{"formula": "Mg₃Ga₂S₆", "sg": "R3", "case": "temperature: 600", "xc": "Boltzmann equation in r2SCAN", "average lattice thermal conductivity at 600 K from the Boltzmann transport equation with r2SCAN [W/mK]": 2.95, "r2SCAN BTE phonon thermal conductivity κph in the direction of poorest heat conduction at 600 K [W/mK]": 2.95, "highest-to-lowest directional ratio of lattice thermal conductivity κl at 600 K obtained by solving the BTE with r2SCAN force constants": 1.00, "mean relative phonon linewidth at 600 K (BTE, r2SCAN) [%]": 3.20, "off-diagonal share of the lattice thermal conductivity at 600 K from r2SCAN Boltzmann transport [%]": 8.53}
{"formula": "DyRu₂B", "sg": "Pnma", "case": "temperature: 600", "xc": "Boltzmann equation in r2SCAN", "remark": "without scattering by electrons; metallic, and in good metals electrons carry most of the heat; the lattice part leaves out scattering by electrons, so may be too high", "average lattice thermal conductivity at 600 K from the Boltzmann transport equation with r2SCAN [W/mK]": 4.48, "r2SCAN BTE phonon thermal conductivity κph in the direction of poorest heat conduction at 600 K [W/mK]": 3.69, "highest-to-lowest directional ratio of lattice thermal conductivity κl at 600 K obtained by solving the BTE with r2SCAN force constants": 1.63}